Calculated properties

Task: estimate the B3LYP-D4/C-PCM result for the second transition state for cleavage of the Zr–O bond in the ZrO2 cluster model Zr(OH)3-OZr(OH)3 by H2PO4⁻ in water (3 further explicit waters, etchant at 1 mol/L, a path on which the metal first binds the new group; at this point: H transfer).
Answer: r(Zr–O_leaving) 2.028 Å and imaginary frequency magnitude 924 cm-1

Q: What does B3LYP-D4/C-PCM give for TS3 (aqueous Zr–O cleavage by HF2⁻, Zr(OH)2F-OZr(OH)3 cluster model of ZrO2) (3 further explicit waters, etchant at 1 mol/L, a path on which the metal first binds the new group; at this point: Zr-O breaks)?
A: The r(Zr–O_leaving) is 3.231 Å and the imaginary frequency magnitude is 41 cm-1.

Q: What does ωB97X-D3(BJ) give for gaseous Zr(O)H2⁺ (doublet, rearranged, cation of: dihydridooxozirconium)?
A: The d(Zr–O) is 1.830 Å and the d_min(Zr–H) is 1.809 Å.

Task: estimate the B3LYP-D4/C-PCM result for the first transition state in the aqueous cleavage of the Zr-O bond of Zr(OH)3-OSi(OH)3 (a cluster model of a silicate of Zr) by HF with H3O⁺ (3 further explicit waters, etchant at 1 mol/L, its parts already together, a path on which the metal first binds the new group; at this point: Zr-F forms).
Answer: r(Zr–O_leaving) 1.984 Å, imaginary frequency magnitude 114 cm-1, d(Zr–F) of the forming bond 2.900 Å and bond angle between the attacking and departing groups 75 degrees

Task: estimate the PBE0-D3(BJ) result for gaseous Zr(OiPr)4.
Answer: Zr-O bond length (central atom to ligand) 1.925 Å, intrinsic atomic orbital charge on the central Zr 1.58 e and QTAIM charge on the central Zr 2.64 e

Q: What does B3LYP-D4/C-PCM give for the first transition state in the aqueous cleavage of the Zr-O bond of ZrF3-OZr(OH)3 (a cluster model of ZrO2) by F⁻ (3 further explicit waters, etchant at 1 mol/L, a path on which the metal first binds the new group; at this point: Zr-F forms)?
A: The r(Zr–O_leaving) is 2.128 Å, the imaginary frequency magnitude is 78 cm-1, the d(Zr–F) of the forming bond is 3.448 Å and the bond angle between the attacking and departing groups is 74 degrees.

Q: What does B3LYP-D4/C-PCM give for the second intermediate in the aqueous cleavage of the Zr-O bond of Zr(OH)3-OSi(OH)3 (a cluster model of a silicate of Zr) by HF (3 further explicit waters, etchant at 1 mol/L, a path on which the metal first binds the new group; at this point: with the bond whole and a new group other than water on the metal)?
A: The r(Zr–O_leaving) is 2.376 Å, the new-bond length d(Zr–F) is 1.984 Å and the angle of the new bond relative to the bond to the leaving group is 83 degrees.

Q: What does B3LYP-D4/C-PCM give for the fifth transition state in the aqueous cleavage of the Zr-O bond of ZrF3-OZr(OH)3 (a cluster model of ZrO2) by H2O2 (keeping its O-O bond) (3 further explicit waters, etchant at 1 mol/L, a path on which the metal first binds the new group; at this point: Zr-O breaks)?
A: The r(Zr–O_leaving) is 3.267 Å and the imaginary frequency magnitude is 105 cm-1.

Task: estimate the B3LYP-D4/C-PCM result for the first intermediate in the aqueous cleavage of the Zr-O bond of Zr(OH)3-OZr(OH)3 (a cluster model of ZrO2) by two HF (3 further explicit waters, etchant at 1 mol/L, its parts already together, a path on which the metal first binds the new group; at this point: with the bond whole and a new group other than water on the metal).
Answer: r(Zr–O_leaving) 2.194 Å, new-bond length d(Zr–F) 2.029 Å and angle of the new bond relative to the bond to the leaving group 83 degrees

Q: What does B3LYP-D4/C-PCM give for the first transition state of Zr-O bond breaking in the wet etching of ZrO2 by aqueous HF2⁻ (cluster model ZrF3-OZr(OH)3) (3 further explicit waters, etchant at 1 mol/L, a path on which the metal first binds the new group; at this point: Zr-F forms and H transfer)?
A: The r(Zr–O_leaving) is 1.925 Å, the imaginary frequency magnitude is 73 cm-1, the d(Zr–F) of the forming bond is 3.242 Å and the bond angle between the attacking and departing groups is 70 degrees.

Q: What does ωB97X-D3(BJ) give for gaseous Zr(OiPr)2⁺ (doublet, cation of: diisopropoxozirconium)?
A: The central atom–ligand distance d(Zr–O) is 1.843 Å and the angle between two Zr–O bonds is 111 degrees.

Task: estimate the B3LYP-D4/C-PCM result for the first intermediate (INT1) of the Zr(OH)3-OZr(OH)3 + H2PO4⁻ reaction in water (Zr–O bond cleavage, cluster model of ZrO2) (3 further explicit waters, etchant at 1 mol/L, a path on which the metal first binds the new group; at this point: with the bond whole and a new group other than water on the metal).
Answer: r(Zr–O_leaving) 2.001 Å

Task: estimate the B3LYP-D4/C-PCM result for the third intermediate in the aqueous cleavage of the Zr-O bond of Zr(OH)3-OSi(OH)3 (a cluster model of a silicate of Zr) by HF2⁻ (3 further explicit waters, etchant at 1 mol/L, a path on which the metal first binds the new group; at this point: with the bond whole and a new group other than water on the metal).
Answer: r(Zr–O_leaving) 2.336 Å

Q: What does B3LYP-D4/C-PCM give for the ZrO2 model cluster Zr(OH)3-OZr(OH)3 at the second transition state of its zirconium–oxygen bond scission by H2SO4 in aqueous medium (3 further explicit waters, etchant at 1 mol/L, its parts already together, a path on which the metal first binds the new group; at this point: H transfer)?
A: The r(Zr–O_leaving) is 2.362 Å and the imaginary frequency magnitude is 614 cm-1.

Q: What does ωB97X-D3(BJ) give for gaseous ZrOCl (name: chlorooxozirconium)?
A: The d(Zr–O) is 1.720 Å, the d(Zr–Cl) is 2.358 Å and the Cl-Zr-O bond angle is 112 degrees.

Task: estimate the B3LYP-D4/C-PCM result for the reaction intermediate for cleavage of the Zr–O bond in Zr(OH)3-OZr(OH)3 (ZrO2 cluster model) by NH3 in aqueous solution (3 further explicit waters, etchant at 1 mol/L, a path on which the metal first binds the new group; at this point: with the bond whole and a new group other than water on the metal).
Answer: r(Zr–O_leaving) 2.222 Å, new-bond length d(Zr–N) 2.417 Å and angle of the new bond relative to the bond to the leaving group 83 degrees